Crystal, System, Functional, Remark, Desorption reaction energy [eV]
otherwise uncovered (110) surface of AlSb, "reaction H* → H(g) (desorption of a radical) at a surface Al atom, with a bare neighbouring Sb atom, 1.61 nm² surface cell", r²SCAN+rVV10, not checked against measurements, 1.94
otherwise uncovered (110) surface of GaP, "reaction Al(CH3)2* → AlCH3* + CH3(g) (desorption of a radical) at a surface P atom, 1.25 nm² slab cell", rev-vdW-DF2//r²SCAN+rVV10, not checked against measurements, 2.64
otherwise clean GaAs(111)A-2×2, "reaction C2H5* → C2H5(g) (desorption of a radical) at a surface Ga atom, a neighbouring As bears nothing, 1.66 nm² cell", rev-vdW-DF2//r²SCAN+rVV10, not checked against measurements, 1.51
otherwise uncovered (110) surface of AlAs, "reaction Cl* → Cl(g) (desorption of a radical) at a surface Al atom, with a bare neighbouring As atom, 1.36 nm² surface cell", RPBE//r²SCAN+rVV10, not checked against measurements, 2.71
otherwise clean InP(111)A-2×2, "reaction C2H5* → C2H5(g) (desorption of a radical) at a surface In atom, a neighbouring P bears nothing, 1.80 nm² cell", RPBE//r²SCAN+rVV10, not checked against measurements, 0.60
otherwise clean InAs(001)-β2(2×4) surface, "reaction Cl* → Cl(g) (desorption of a radical) at a surface In atom at the trench's edge, with a bare neighbouring As atom, 2.96 nm² surface cell", RPBE//r²SCAN+rVV10, not checked against measurements, 2.35